Simulation summary

Within the free ion's multiplets, TmGeO (space group P63mc) is found to have an effective magnetic moment of the free f ion at room temperature of 7.6 Bohr magnetons.